First-principles data

Task: estimate the HSE06 result for tetragonal MgZr3 in I4/mmm (remark: doubtful: the average over energy may be far from the value at the Fermi level itself, and can even change the other way).
Answer: density of states within about 0.2 eV of the Fermi level 0.577 states/eV per atom

Q: What does LDA give for cubic TiNbZn4 in F-43m?
A: The density of states within about 0.2 eV of the Fermi level is 1.131 states/eV per atom.